## Hf3ZrO8 in #121, vanadium-on-hafnium substitution (site 2 of 2), sublattice concentration 1/6
r²SCAN results
M_tot per cell: 1 μ_B
largest local spin magnetic moment μ_spin: 0.963 μ_B

## MgSn3O4 in Cm
HSE06@PBE results
computed E_gap: 1.87 eV

## KCo2In9 in #191, neutral vacant cobalt site (VCo), 24-atom simulation cell
GGA-PBE results
average outward displacement of the defect's nearest neighbors: -0.004 angstrom
maximum displacement of a host atom from its unrelaxed position: 0.125 angstrom

## ZrSiTe in #129, neutral vacant silicon site (VSi), pure-element reservoirs, 24-atom supercell
SCAN results
remark: doubtful: it includes the strain energy of another functional's geometry
formation energy: 2.23 eV